r2SCAN+rVV10 gives the calcium tin bromide Ca3SnBr8 (space group #166) an energy above hull of 11 meV/atom, a cohesive energy of 3.75 eV/atom, a density of 3.72 g/cm³ and a formation energy with spin-orbit coupling of -1.915 eV/atom.
DFT-r2SCAN gives ZrNbMn4 (space group R3m) a volume of 16 Å³/atom.
DFT-r2SCAN gives LaPtCuAl2 (space group P4/nmm) a mean Bader basin volume (La) of 21.6 Å³, a mean Bader basin volume (Pt) of 34.4 Å³, a mean Bader basin volume (Cu) of 21.3 Å³ and a mean Bader basin volume (Al) of 9.4 Å³.
DFT-r2SCAN gives Li2Mg2TeO6 (space group #12) an electron effective mass of 0.60 m_e.
DFT-r2SCAN predicts that Ta14WMo (space group P4/mmm) has an elastic constant (C11) of 297 GPa, an elastic constant (C12) of 173 GPa, an elastic constant (C13) of 169 GPa, an elastic constant (C33) of 295 GPa, an elastic constant (C44) of 68.0 GPa and an elastic constant (C66) of 70.3 GPa.
DFT-r2SCAN gives BaZn2(AsO4)2 (space group #148) an energy above hull of 13 meV/atom, a cohesive energy of 4.45 eV/atom and a density of 5.32 g/cm³.
r2SCAN+rVV10 gives the barium gold sulfide Ba2AuS3 (space group #71) a mean Bader basin volume (Ba) of 26.8 Å³, a mean Bader basin volume (Au) of 25.0 Å³ and a mean Bader basin volume (S) of 29.2 Å³.
r2SCAN+rVV10 predicts that the rubidium potassium ruthenium sulfide RbKRu2S4 (space group #5) has a nearest neighbours (Ru–S) of 2.25 Å, a nearest neighbours (K–S) of 3.33 Å and a nearest neighbours (Rb–S) of 3.33 Å.
r2SCAN+rVV10 gives C9H13NO4 (space group #9) an electrons per atom (filled shells, C 2p) of 2.7, a band centre from the valence band top (filled shells, C 2p) of -5.02 eV, an electrons per atom (filled shells, H 1s) of 0.6, a band centre from the valence band top (filled shells, H 1s) of -6.30 eV, an electrons per atom (filled shells, O 2p) of 4.7 and a band centre from the valence band top (filled shells, O 2p) of -3.79 eV.
DFT-r2SCAN gives Ba2Sr2Ca3 (space group R-3m) a mean Bader charge (Ba) of 0.43 e, a mean Bader charge (Sr) of 0.83 e and a mean Bader charge (Ca) of -0.82 e.
DFT-r2SCAN predicts that Ti2CAs (space group #160) has a colour CIELAB (L*) of 75, a colour CIELAB (a*) of 2, a colour CIELAB (b*) of 1 and a colour CIELAB (C*) of 3.
DFT-r2SCAN predicts that FrCm(SeO4)2 (space group #147) has an electrons per atom (filled shells, O 2p) of 4.9 and a band centre from the valence band top (filled shells, O 2p) of -2.59 eV.